DFT results

DFT-r2SCAN gives LaPtSi (P63/mmc) a V/N of 22.4 A^3/atom.

DFT-HSE06 predicts that Li3UO4 (I4/mmm, No. 139) has a calculated smallest direct band-gap energy Eg,dir of 3.66 eV and a ρ_calc of 6.44 g/cm³.

r²SCAN+rVV10 predicts that Sr3LaSbTe3 (P4/mmm, No. 123) has a net magnetic moment μ of 0.00 μB/atom.

r²SCAN+rVV10 predicts that Pd2SCl2 (I41/amd, No. 141) has a V/N of 28.2 A^3/atom.

r²SCAN+rVV10 predicts that CaNbOCl5 (P1, No. 1) has a V/N of 23.9 A^3/atom.

DFT-PBEsol gives BaPd2Bi2 (P4/nmm, No. 129) a minimum plasma frequency over all directions of 1.87 eV, a free-carrier plasma frequency along the direction where it is highest of 4.64 eV, a √⟨v_F²⟩ of 5.04 10⁵ m/s, a resistivity × mean free path (ρλ) of 17.9 10⁻¹⁶ Ω m², a ρλ along the best axis of 13.2 10⁻¹⁶ Ω m² and a worst-axis ρλ product of 62.5 10⁻¹⁶ Ω m².

DFT-PBEsol gives Na2Au2Sn (R-3m, No. 166) a net magnetic moment μ of 0.00 μB/atom.

DFT-r2SCAN predicts that TmCuNiMnO6 (R3) has a ρ_calc of 7.14 g/cm³ and a decomposition energy (negative if stable) of 132 meV per atom.

DFT-r2SCAN predicts that Lu2RuPd (Fm-3m, No. 225) has a V/N of 18.9 A^3/atom.

DFT-r2SCAN gives caustic soda (Cm, No. 8) an ε(0) of 6.8.

r²SCAN+rVV10, at 300 K with vibrations gives K2HgSiSe4 (I-42m, No. 121) a V(300 K) from r2SCAN with phonon contributions of 27.35 A^3/atom.

DFT-r2SCAN predicts that MgHfF6 (R-3, No. 148) has a high-frequency dielectric constant ε∞ of 1.98, a lowest optical phonon frequency at Γ of 60 cm⁻¹ and a top of the phonon spectrum at Γ with the LO–TO correction applied of 658 cm⁻¹.

r²SCAN with the coupling to phonons gives CaIrSb (F-43m, No. 216) a r2SCAN Sommerfeld coefficient of 13.21 mJ/(mol K²).

DFT-r2SCAN predicts that Na2SnSe3 (Cc, No. 9) has a r2SCAN high-frequency relative permittivity of 4.52.

a learned potential, Reuss's bound at 300 K, on a structure that the potential relaxed and DFT didn't gives AgZnAl (Pnma) a Reuss-averaged bulk modulus BR at 300 K (ML potential) of 80.5 GPa.

DFT-r2SCAN predicts that KSnP (P3m1, No. 156) has an area-normalized exfoliation energy of 65.5 meV/Å².